DFT results

formula; functional; remark; E(chemisorbed) − E(free gas) [eV]
one CO2 molecule on free-standing monolayer 1H-MoS2 with a hole of one ring (three Mo and three S columns); RPBE-D3(0) on r²SCAN+rVV10 geometries; "r2SCAN+rVV10 missed its lab check on the few such cases measured; the empty sheet may be in a higher spin state; one such state, which may not be the lowest"; -2.19